Simulation summary

When [Ce(H₂P₂O₇)(H₂O)₇]+ in aqueous media (capped square antiprismatic, doublet, ligand bound by 2 phosphoryl O, protonated at phosphoryl O ×2; ligand, in any protonation state: pyrophosphate) is calculated with B3LYP-D4/C-PCM with 12 explicit outer waters, the mean length of the Ce–O bonds to the ligand's phosphoryl donors is 2.556 Å, the average cerium–water bond length is 2.637 Å, the nHB donated to outer-shell waters is 10 and the number of hydrogen bonds accepted from outer-sphere water molecules is 7.